an intermediate of the gas-phase ligand exchange TaHI4 + AlH3 → TaH2I3 + AlH2I, singlet, with both the old and the new bonds; ωB97X-D3(BJ); r(Ta–I) of the scissile bond: 2.82 Å; MBO(Ta–I) for the bond broken during the reaction: 0.71; r(Al–H) of the scissile bond: 1.70 Å; MBO(Al–H) for the bond broken during the reaction: 0.39; Ta-H bond distance (bond that forms during the reaction): 1.86 Å; Mayer bond order (MBO) of the Ta–H bond created during the reaction: 0.51